We ran LDA on rhombohedral Cd4SSe2Te (R3m) (+2% biaxial strain in the (10-10) plane) and found that its theoretical band gap Eg is 0.00 eV.
When orthorhombic Ag2Au2La (Immm) is calculated with mBEEF (remark: doubtful: the cell and its end members may not have kept one structure), the ΔH_mix relative to LaAu4 (I4/mmm) and LaAg4 (I4/mmm) is -44.89 meV/atom.
When triclinic S2SeTe3Zn6 (P1) is calculated with GGA-PBEsol, the average volume per atom is 23.8 Å^3/atom.
We ran HSE on zinc-blende BeS (F-43m) and found that its theoretical lowest direct bandgap is 6.842 eV.
When orthorhombic GaInN4Sc2 (Amm2) (-3.6% uniaxial strain along [100]) is calculated with GLLB-SC, the theoretical band gap Eg is 2.65 eV.
When monoclinic InN6ScW2 (Pm) (-3% biaxial strain in the (100) plane, other dimensions held) is calculated with LDA, the E_strained − E_unstrained is 28.23 meV/atom and the mean biaxial stress (tension positive) is -11.00 GPa.
We ran HSE on monoclinic CaO2P2Sc2Sr (Pm) and found that its average distance from Sr to its 2 nearest neighbors is 2.514 angstrom and its average distance from Ca to its 2 nearest neighbors is 2.461 angstrom.
We ran PET-OMAD-S (machine-learned potential) on trigonal Al3PdRh2 (P-3m1) and found that its average volume per atom is 13.4 Å^3/atom.
When orthorhombic B2CoNi (Amm2) is calculated with HSE, the electronic density of states near the Fermi level (within about 0.2 eV) is 0.322 states/eV per atom, the mean Fermi speed is 5.098 10⁵ m/s, the arithmetic mean of the Voigt and Reuss shear moduli is 149.8 GPa, the E_VRH is 386.8 GPa, the Hill-averaged Poisson ratio is 0.291 and the aggregate compressional wave velocity VP is 8.203 km/s.
When orthorhombic Hg3SSe2TeZn (Pmm2) is calculated with Stillinger-Weber (force field), the compression modulus is 59 GPa.
When monoclinic CdHg2MgSe4 (Cm) is calculated with GGA-PBEsol, the compression modulus is 50 GPa.
We ran GGA-PBEsol on monoclinic K3Rb5S4 (Pm) and found that its electron band mass is 0.30 m0.